Compound & Symmetry & Theory & Computed least direct gap [eV] & Computed band gap with spin-orbit coupling [eV] & Density [g/cm³] & Energy above competing phases [meV/atom] \\
\hline
CsCuTh(CN2)3 & P63 & r2SCANh & 3.26 & 3.11 & 4.50 & 62 \\